First-principles data

r²SCAN gives lanthanum magnesium iridium phosphide (La$_2$MgIr$_3$P$_4$) [P$\bar{4}$m2, No. 115] an average Bader volume of La of 20.0 Å³, an average Bader volume of Mg of 5.5 Å³, an average Bader volume of Ir of 20.4 Å³ and an average Bader volume of P of 17.6 Å³.

r²SCAN predicts that Yb$_2$Cu$_2$Al intermetallic [Immm, No. 71] has an average Bader volume of Yb of 17.6 Å³, an average Bader volume of Cu of 21.7 Å³ and an average Bader volume of Al of 19.8 Å³.